{"compound": "amorphous SiO2 with 4.1 OH/nm²", "system": "reaction BuNH2 → C4H10N* + H* (by N-H scission, opening one of the surface's Si-O bonds; BuNH2 = butylamine), lateral cell area: 1.45 nm²", "method": "ωB97M-V//r²SCAN+rVV10", "remark": "r2SCAN+rVV10 missed its lab check on barriers; one patch of a glass that a learned potential made; the slab has a lower form", "ETS − EIS, with the adsorbed state as initial state (IS) [eV]": 1.54, "TS energy relative to separated reactants [eV]": 0.31}
{"compound": "ZnInGaO4", "space_group": "R3m", "system": "Na on Ga's site", "method": "DD-RSH-CAM", "r_min(Na–O), charge state q = 0 [Å]": 2.07, "sodium displacement from the lattice site in the 0 charge state [Å]": 0.42, "r_min(Na–O), charge state q = -1 [Å]": 2.10, "sodium displacement from the lattice site in the -1 charge state [Å]": 0.08, "r_min(Na–O), charge state q = -2 [Å]": 2.15, "sodium displacement from the lattice site in the -2 charge state [Å]": 0.04}
{"compound": "polar orthorhombic (Pca21) ZrO2 with Ga on 12.5% of the cation sites and F on 6.25% of the anion sites", "system": "stress-free, one quasi-random Zr28Ga4O60F4 cell", "method": "r²SCAN+rVV10", "Q_Bader(Ga), mean [e]": 2.02, "Q_Bader(Zr), mean [e]": 2.69, "Q_Bader(O), mean [e]": -1.34, "Q_Bader(F), mean [e]": -0.80}
{"compound": "InAs (indium arsenide)", "space_group": "F-43m, No. 216", "system": "perfect dislocation of 60° character, Burgers vector 1/2⟨110⟩, line along ⟨110⟩, glide plane (111), core structure: glide set, with a 5/7 ring and a single period, dipole array with cores 21 Å apart", "method": "r²SCAN", "remark": "not checked against measurements; the cell has little or no gap, so it may not be converged", "length of the most compressed In-As bond, As core [Å]": 2.58, "maximum In–As bond length at the As core [Å]": 2.82, "length of the As-As bond at the As dislocation core [Å]": 2.46}
{"compound": "scission of surface-bound Mo(PF3)2 into surface-bound Mo(PF3) and PF3 on Mo(110)", "method": "harmonic transition-state theory on r²SCAN+rVV10//rev-vdW-DF2", "remark": "the same calculation in rev-vdW-DF2 missed its lab check on barriers; only an estimate, as no saddle converged", "log10 of the forward rate constant in s⁻¹ at 200 °C": 7.5, "log10 of the forward rate constant in s⁻¹ at 300 °C": 8.3, "log10 of the forward rate constant in s⁻¹ at 400 °C": 8.9, "log10 of the reverse rate constant in s⁻¹ at 300 °C, per site at unit coverages": 12.1}
{"compound": "amorphous SiO2 on amorphous InGaZnO4 (model 2)", "system": "added F atom (bonded to 1 Zn at 1.96 Å and 1 Ga at 2.07 Å with an angle of 107°; 2.2 Å into the amorphous InGaZnO4 from the interface) at an O vacancy with added 2 F (charge 0; 1.5 Å into the amorphous InGaZnO4 from the interface) in a stack", "method": "r²SCAN ΔSCF on HSE06 geometries", "remark": "atoms' shifts narrowly missed their lab check; one small model of the interface; includes a wider rearrangement of the stack", "F 1s binding energy relative to the valence band maximum of amorphous InGaZnO4, calibrated to one measured peak [eV]": 683.08}
{"compound": "hydroxylated monoclinic HfO2(-111), with 2.3 terminal OH and 2.3 bridging OH per nm²", "system": "surface Hf atom (bonded to 7 O; 1.8 Å below the adsorbate-free surface's top heavy atom) beside reacted tBuCOOH (split into C5H9O2 (on Hf) and H (on O)), coverage 0.76 per nm²", "method": "PBEsol ΔSCF on r²SCAN+rVV10 geometries", "remark": "its lab check passed, but had no case like this; other products may be lower; less sure for a transition metal in a compound", "ΔBE(Hf 4f7/2) vs. the substrate peak [eV]": 0.15}
{"compound": "grain-boundary S in fcc Cu (Σ19 symmetric tilt, (331) plane, [1-10] axis)", "system": "optimal segregation site, A = 1.11 nm² per solute atom", "method": "r²SCAN", "d_min(S-Cu) at the S solute [Å]": 2.19, "q_Bader of the S solute [e]": -0.82, "site volume of the S solute from Voronoi tessellation [Å^3]": 10.3}
{"compound": "SiO2/Si(001) interface", "system": "Si dangling bond (backed by three Si, a model of the Pb1 centre) with N in place of the Si near the interface, Si side of interface 2, d = 0.7 Å", "method": "HISS", "remark": "one site in one model; shallow levels aren't counted", "charge state of lowest formation energy over the whole Si band gap [e]": 0.00}
{"compound": "Cl substituting for Si at the (103)[010] symmetric tilt grain boundary in C11b WSi2", "system": "one solute atom per 1.00 nm²", "method": "r²SCAN", "remark": "not checked against measurements", "segregation energy at the most stable site, relative to a substitutional site in bulk WSi2 (negative = favorable segregation) [eV]": -1.64}
{"compound": "gaseous NiCp⁻", "system": "triplet, anion of: (cyclopentadienyl)nickel", "method": "r²SCAN-D4//ωB97X-D3(BJ)", "remark": "the singlet is spin-contaminated, so the true gap is probably about twice this; a ground state's spin is unsure", "triplet-to-singlet electronic energy change [eV]": 0.16}
{"compound": "β-silicon nitride", "system": "Ca_Si defect, defects of charge -2 at 1×10²⁰ cm⁻³, no scattering by free electrons or holes, mean over crystal directions", "method": "PBEsol (partly with r²SCAN force constants) + T-matrix and Boltzmann transport", "remark": "the same calculation in r2SCAN missed its lab check on dopants that give free carriers; the defect's scattering is probably a little low; this method makes the pure crystal's conductivity far too high", "κph at room temperature for a 20 nm phonon-boundary scattering length [W/(m K)]": 14.5, "κph at room temperature for a 100 nm phonon-boundary scattering length [W/(m K)]": 23.4, "κph at room temperature for a 1000 nm phonon-boundary scattering length [W/(m K)]": 32.9}